Computed values

indium arsenide, scandium atom occupying an indium lattice site (ScIn), neutral charge state / PBEsol (remark: the host's gap nearly or wholly closes in this functional) / stretching force constant between Sc and As (the 4 nearest As): 5.3 eV/Å²